Computed values

The (100) surface of Nb2Au [P4/nmm] (10.1 Å film) was studied in PBEsol, where its work function equals 3.89 eV.
Within HSE06, the (10-10) surface plane of Ba$_2$SrAu$_6$ [P6/mmm] (14.3-Å-thick slab) is found to have a calculated band gap of 0.00 eV.
Neutral antisite Ti on the Te sublattice ($\mathrm{Ti_{Te}}$) (3-fold site) in Ti$_4$SnTe$_8$ [I-4m2] (calculated in a cell of 26 atoms) was studied in HSE03, where its net spin moment of the cell equals 10.25 μB and its largest spin moment on one atom equals 1.754 μB.
Within r²SCAN, a neutral Ag vacancy (next to 7 Ag, 1 Sr and 6 Zn) in SrAg7Zn5 [C2] (26-atom cell) is found to have a mean outward shift of the defect site's first shell of neighbours of -0.022 Å and a largest shift of a host atom of 0.141 Å.
Within r²SCAN, neutral antisite Zr on the Cu sublattice ($\mathrm{Zr_{Cu}}$) (site 1 of 3) in YZr$_2$Cu$_9$ [R-3m] (calculated in a cell of 36 atoms) is found to have a density of states within about 0.4 eV of the Fermi level of 0.781 states/eV per atom.
The (101) surface of Ta4GaB [P4/mcc] (9.6 Å film) was studied in LDA (remark: doubtful: it includes the strain energy of another functional's geometry), where its surface energy equals 3.19 J/m2.
Within PBEsol, HfTi$_2$C$_2$ [R-3m] (remark: without LO-TO splitting) is found to have a highest zone-center phonon of 613 cm-1.
Within HSE06, the (11-20) surface plane of CoPdNi$_2$ [P3m1] (3.9-Å-thick slab) (remark: doubtful: the run may have ended in a false, metastable or unconverged electronic or spin state) is found to have a work function of 4.41 eV.